With HISS, we obtain for an O vacancy near an interface of the HfO2/SiO2/Si(110) stack (amorphous HfO2 side of the first SiO2/HfO2 boundary, interface 2, depth 1.5 Å, site coordinated to 3 Hf) (remark: one site in one model; a lower structure may be missing; the same calculation in HSE06 missed its lab check) an effective correlation energy U (charge +1) of 0.64 eV.
With HSE06, we obtain for N on O's site in amorphous In-Ga-Zn oxide (In:Ga:Zn = 2:3:1) (at an O site originally bonded to Ga at 1.87 Å, Ga at 2.04 Å, In at 2.26 Å, In at 2.41 Å) (remark: a learned potential made the glass; not checked against measurements, and a related check on crystals missed; a single hole may be bound too weakly; one site in one model; may include the glass's own relaxation) an effective correlation energy U of 0.01 eV.
With HISS, we obtain for interstitial O in amorphous In-Ga-Zn oxide (In:Ga:Zn = 3:2:1) (at a site where it rests at charge 0 as a peroxide ion, with O bonded to Ga at 1.91 Å, In at 2.16 Å, and O bonded to Zn at 1.98 Å, Ga at 2.01 Å) (remark: a learned potential made the glass; not checked against measurements, and a related check on crystals missed; a single hole may be bound too weakly; one site in one model) an effective correlation energy U of -1.42 eV.
With HSE06, we obtain for an O vacancy near the interface of SiO2 on Si0.75Ge0.25(110) at the in-plane lattice constant of Si (at a depth of 5.5 Å in amorphous SiO2 from interface 2, 2-fold coordinated by Si) (remark: one site in one model; not converged with the cell's size; this method missed its lab check) an effective correlation energy U (charge +1) of -1.14 eV.
With r2SCAN, we obtain for oxygen interstitial in a-InGaZnO4 (at a site where it rests at charge 0 as a peroxide ion, with O bonded to Ga at 1.95 Å, In at 2.29 Å, and O bonded to Ga at 1.90 Å, Zn at 1.97 Å) (remark: a learned potential made the glass; not checked against measurements, and a related check on crystals missed; a single hole may be bound too weakly; one site in one model) an effective correlation energy U of -0.65 eV.
Calculations on an interstitial O2 molecule in amorphous In-Zn oxide (In:Zn = 5:1) (mean over sites beside voids) with r2SCAN (remark: a learned potential made the glass; not checked against measurements, and a related check on crystals missed) yield an effective correlation energy U of 0.31 eV.
Calculations on the N dopant at the O site of amorphous Ga-Zn-O with cation ratio Ga:Zn = 2:1 (O site, d(Ga–O) = 1.82, 1.84 Å and d(Zn–O) = 1.95 Å in the defect-free cell) with HISS (remark: a learned potential made the glass; not checked against measurements, and a related check on crystals missed; a single hole may be bound too weakly; one site in one model) yield an effective correlation energy U of 0.84 eV.
With TASK, we obtain for interstitial H near the interface of pseudomorphic Si on Si0.75Ge0.25(001) (Si0.75Ge0.25, 8.2 Å from interface 1, bonding to Si: 2 at charge +1, 1 at charge -1) (remark: one site in one model; the same calculation in HSE06 missed its lab check) an effective correlation energy U (charge 0) of -0.35 eV.
With HISS, we obtain for interstitial hydrogen close to the interface of a-HfO2 on 1L WSe2 (0.4 Å into the monolayer WSe2 from interface 1, bonded to 1 O at charge +1, bonded to 1 Hf at charge -1) (remark: one site in one model; its depth differs with its charge; the same calculation in HSE06 missed its lab check) an effective correlation energy U (charge 0) of -3.06 eV.
With r2SCAN, we obtain for oxygen interstitial defect in a-In-Zn-O, In/Zn = 1/3 (at a site where it rests at charge 0 as a peroxide ion, with O bonded to Zn at 1.98 Å, In at 2.18 Å, and O bonded to Zn at 1.94 Å, Zn at 2.08 Å, In at 2.27 Å) (remark: a learned potential made the glass; not checked against measurements, and a related check on crystals missed; a single hole may be bound too weakly; one site in one model; includes a lasting rearrangement of the glass) an effective correlation energy U of -0.19 eV.
Calculations on an O vacancy near the interface of a SiO2 layer on top of Si3N4 (at a depth of 1.4 Å in amorphous SiO2 from interface 2, 2-fold coordinated by Si) with TASK (remark: one site in one model; the defect moves or rebonds away from this site; the same calculation in HSE06 missed its lab check) yield an effective correlation energy U (charge +1) of -0.48 eV.
With HSE06, we obtain for O_i in a-In-Ga-Zn-O (In:Ga:Zn = 10:1:1) (site forming a peroxide in charge state 0, one O bonded to Ga (1.87 Å) and In (2.24 Å), the other to two In (2.21 and 2.30 Å)) (remark: a learned potential made the glass; not checked against measurements, and a related check on crystals missed; a single hole may be bound too weakly; one site in one model) an effective correlation energy U of -1.45 eV.
Calculations on N occupying the oxygen site in amorphous 3:1:2 In-Ga-Zn oxide (oxygen site, original nearest neighbors: Ga 1.95 Å, In 2.08 Å, In 2.19 Å, In 2.27 Å) with r2SCAN (remark: a learned potential made the glass; not checked against measurements, and a related check on crystals missed; a single hole may be bound too weakly; one site in one model) yield an effective correlation energy U of -0.61 eV.
With HSE06, we obtain for an interstitial O2 molecule in amorphous In-Ga-Zn oxide (In:Ga:Zn = 1:4:1) (at a site beside a void where it rests at charge 0 as a triplet O2 molecule, with O bonded to no metal, and O bonded to no metal) (remark: a learned potential made the glass; not checked against measurements, and a related check on crystals missed; one site in one model) an effective correlation energy U of -0.01 eV.
Calculations on interstitial-type H defect near the boundary of non-crystalline Al2O3 on non-crystalline In3GaZn2O8 (0.5 Å deep in the amorphous In3GaZn2O8 measured from interface #1, number of bonds: 1 to O for charge +1 e, 1 to In and 1 to Zn for charge -1 e) with TASK (remark: one site in one model; its depth differs with its charge; the same calculation in HSE06 missed its lab check) yield an effective correlation energy U (charge 0) of -3.89 eV.
With TASK, we obtain for an O vacancy near the interface of amorphous La2O3 on amorphous HfO2 (3.5 Å into the amorphous La2O3 from interface 2, at a site bonded to 4 La) (remark: one site in one model; a nearby site is lower; a lower state of another sort isn't counted; includes a wider rearrangement of the stack; not converged with the cell's size; a lower structure may be missing; the same calculation in HSE06 missed its lab check) an effective correlation energy U (charge +1) of 1.27 eV.
Calculations on a peroxide defect formed by hole self-trapping (charge state +2) in amorphous In-Ga-Zn-O (In:Ga:Zn = 3:1:1) (on atoms at most a few Å from an O site at the VB maximum, starting bond distances to Zn/In/In = 1.96/1.99/2.23 Å) with HSE06 (relaxed in HSE06) (remark: a learned potential made the glass; not checked against measurements, and a related check on crystals missed; one site in one model) yield an effective correlation energy U of -0.77 eV.
With r2SCAN, we obtain for N occupying the oxygen site in amorphous 2:1:1 In-Ga-Zn oxide (oxygen site, original nearest neighbors: Zn 1.94 Å, In 2.12 Å, In 2.14 Å, In 2.19 Å) (remark: a learned potential made the glass; not checked against measurements, and a related check on crystals missed; a single hole may be bound too weakly; one site in one model) an effective correlation energy U of -0.02 eV.
Calculations on the N dopant at the O site of amorphous In-Zn-O with cation ratio In:Zn = 1:5 (O site originally coordinated by four Zn atoms at 1.93, 1.99, 2.04 and 2.07 Å) with DD-PBE0 (remark: a learned potential made the glass; not checked against measurements, and a related check on crystals missed; a single hole may be bound too weakly; one site in one model) yield an effective correlation energy U of -0.43 eV.
Calculations on an N vacancy near the Si3N4/GaN interface, polar faces of GaN (interface 2, GaN (000-1) (N face)/amorphous Si3N4, d = 5.3 Å into the Si3N4, site bonded to 3 Si atoms) with r2SCAN (remark: one site in one model; includes a wider rearrangement of the stack; the defect moves or rebonds away from this site; not converged with the cell's size; the same calculation in HSE06 missed its lab check) yield an effective correlation energy U (charge +2) of -0.77 eV.
Calculations on a peroxide defect (q = +2) formed by hole self-trapping in amorphous Ga-Zn oxide with Ga:Zn = 1:1 (localized within a few Å of an O site at the valence band maximum, originally coordinated by three Zn at 1.89, 1.90 and 1.91 Å) with HSE06 (relaxed in HSE06) (remark: a learned potential made the glass; not checked against measurements, and a related check on crystals missed; one site in one model; a lower form of another sort isn't counted) yield an effective correlation energy U of -0.12 eV.
Calculations on an O vacancy near the interface of SiO2 on Si0.5Ge0.5(001) at the in-plane lattice constant of Si (at a depth of 2.7 Å in amorphous SiO2 from interface 1, 2-fold coordinated by Si) with TASK (remark: one site in one model; not converged with the cell's size; the same calculation in HSE06 missed its lab check) yield an effective correlation energy U (charge +1) of -2.21 eV.
With HISS, we obtain for oxygen interstitial defect in a-In-Zn-O, In/Zn = 2/1 (at a site where it rests at charge 0 as a peroxide ion, with O bonded to Zn at 2.03 Å, In at 2.18 Å, Zn at 2.44 Å, and O bonded to Zn at 2.09 Å, In at 2.28 Å, In at 2.56 Å) (remark: a learned potential made the glass; not checked against measurements, and a related check on crystals missed; a single hole may be bound too weakly; one site in one model) an effective correlation energy U of -0.94 eV.
With DD-PBE0, we obtain for the molecular O2 interstitial defect in amorphous InGaO (In/Ga = 1/1) (void-adjacent site where it sits as triplet O2 in charge state 0, one O not bonded to any metal, the other bonded to In at 2.44 Å) (remark: a learned potential made the glass; not checked against measurements, and a related check on crystals missed; one site in one model) an effective correlation energy U of 0.66 eV.